Computed values

[ωB97M-V//ωB97X-D3(BJ)] the gas-phase dissociative ionization e⁻ + InCpCl2 → InCl2 + Cp⁺ + 2 e⁻ (remark: not checked against measurements): thermochemical reaction threshold ΔE(0 K) = 10.51 eV
[CCSD(T)//ωB97X-D3(BJ)] gas-phase dissociative ionization e⁻ + ZrMeF3 → ZrMeF2 + F⁺ + 2 e⁻ (remark: not checked against measurements): thermochemical reaction threshold ΔE(0 K) = 24.22 eV